WGeSi (I4mm, No. 107), neutral antisite W on the Ge sublattice, simulation box of 27 atoms by DFT-PBEsol → N(E) within ~0.4 eV of E_F 0.327 states/eV per atom
molybdenum chromium boride MoCr3B4 (Amm2, No. 38), substitutional W on the Cr site (site 2 of 2), 11.1% W doping by DFT-PBE → N(E) within ~0.4 eV of E_F 0.621 states/eV per atom
half-Heusler MgCuBi, neutral Mg vacancy, simulation box of 24 atoms by PBE+D3 → N(E) within ~0.4 eV of E_F 0.243 states/eV per atom
tantalum niobium carbide Ta2NbC3 (P-3m1, No. 164), substitutional W on the Nb site, 1-in-4 replacement by r²SCAN+rVV10+SOC → N(E) within ~0.4 eV of E_F 0.308 states/eV per atom
MoTaS4 (P-6m2), neutral Ta-on-Mo antisite, 24-atom cell by PBE+rVV10L → N(E) within ~0.4 eV of E_F 0.448 states/eV per atom
niobium molybdenum sulfide NbMoS4, substitutional Bi on the Mo site in a sheet, 16.7% Bi-doped, at an in-plane biaxial strain of -1% by GFN1-xTB (tight binding) → N(E) within ~0.4 eV of E_F 0.469 states/eV per atom
AgSbI4 (P3m1, No. 156), substitutional Zn on the Sb site, 1-in-4 replacement by PBEsol+D3(BJ) (remark: doubtful: the average over energy may be far from the value at the Fermi level itself, and can even change the other way) → N(E) within ~0.4 eV of E_F 0.466 states/eV per atom
scandium telluride ScTe (P63/mmc, No. 194), substitutional Y on the Sc site, 25% Y doping by WC → N(E) within ~0.4 eV of E_F 0.600 states/eV per atom